* NbRuBi (space group F-43m): rSCAN directionally averaged hole effective mass (harmonic mean) 0.647 mₑ
* BrF$_{3}$Sn$_{2}$ (space group Cmcm, #63): DFT (PBEsol) directionally averaged hole effective mass (harmonic mean) 0.730 mₑ
* LiNa$_{2}$S$_{4}$Sb (space group P$\bar{4}$2m, #111): DFT (PBEsol) (remark: doubtful) directionally averaged hole effective mass (harmonic mean) 3.803 mₑ
* LiScTe$_{2}$ (space group P3m1, #156): r2SCAN meta-GGA directionally averaged hole effective mass (harmonic mean) 0.312 mₑ
* Ag2CdGeSe3S (space group Cm): r2SCAN meta-GGA directionally averaged hole effective mass (harmonic mean) 0.215 mₑ, frequency of the highest optical mode at Γ in the computed cell 346.8 cm^-1, mixing enthalpy with respect to I$\bar{4}$2m Ag$_{2}$CdGeS$_{4}$ and I$\bar{4}$2m Ag$_{2}$CdGeSe$_{4}$ 1.494 meV/atom
* Cu$_{4}$S$_{3}$Se$_{5}$Si$_{2}$Zn$_{2}$ (space group P1, #1): TM (remark: doubtful) directionally averaged hole effective mass (harmonic mean) 0.549 mₑ
* Ca$_{2}$MgO$_{4}$V (space group Cmmm, #65): r2SCAN meta-GGA (remark: not the ground state; doubtful) directionally averaged hole effective mass (harmonic mean) 4.481 mₑ
* SrZrTeO6 (space group P312): r2SCAN meta-GGA directionally averaged hole effective mass (harmonic mean) 5.361 mₑ
* Hg$_{3}$S$_{4}$Zn (space group R3m, #160): r2SCAN meta-GGA (remark: doubtful: the gap is so narrow that the bands may be inverted) directionally averaged hole effective mass (harmonic mean) 0.087 mₑ
* Al$_{2}$BeN$_{4}$Si (space group I$\bar{4}$2m, #121): DFT (PBEsol) (remark: doubtful) directionally averaged hole effective mass (harmonic mean) 0.714 mₑ
* In$_{4}$SSe$_{2}$Te (space group Cm, #8): r2SCAN+D3(BJ) directionally averaged hole effective mass (harmonic mean) 0.279 mₑ
* Be$_{2}$MgS$_{5}$Zn$_{2}$ (space group R3m, #160): TASK directionally averaged hole effective mass (harmonic mean) 0.611 mₑ